First-principles data

thermal ALD of Mo on Mo(110) from MoHCp(CO)3, then H2O2, doses: 10 Pa for 2 s then 100 Pa for 10 s, with 5 s purges by a mean-field microkinetic model on r²SCAN+rVV10//rev-vdW-DF2 (worse than guessing on published processes) (remark: this model missed its lab check; the model has no sink for the precursor's carbon, so any that stays limits growth; saturation is unsure, as dense layers rebuild the surface; no growth of Mo, with solid MoO2 favoured; that may be false, as this functional puts deposition too far uphill) => net growth per cycle of molybdenum at a deposition temperature of 100 °C 0.00 atoms/nm², net growth per cycle of molybdenum at a deposition temperature of 200 °C 0.00 atoms/nm²